Simulation summary

compound	case	theory	remark	minimum H ion energy to give the threshold recoil (for any lasting damage) [eV]	minimum He ion energy to give the threshold recoil (for any lasting damage) [eV]	minimum B ion energy to give the threshold recoil (for any lasting damage) [eV]	minimum F ion energy to give the threshold recoil (for any lasting damage) [eV]	minimum Ar ion energy to give the threshold recoil (for any lasting damage) [eV]	minimum As ion energy to give the threshold recoil (for any lasting damage) [eV]
SiO2	struck O lattice atom, α-quartz structure, bonded to 2 Si, 180-atom cell at 0 K, kicked along [0.45 0.55 -1 -0.62], 48° from pointing at a bonded neighbour, on a line that passes 0.6 Å from the O atom 4.5 Å ahead	r²SCAN molecular dynamics	this method missed its lab check in oxides; from the kinematics of one head-on collision with a free atom	96.8	33.7	22.4	21.8	26.4	37.2